Calculated properties

At the r2SCAN+rVV10 level, Na3Mg2PaTe6 [C2/m] shows a nearest neighbours (Mg–Te) of 2.99 Å, a nearest neighbours (Pa–Te) of 3.01 Å and a nearest neighbours (Na–Te) of 3.19 Å.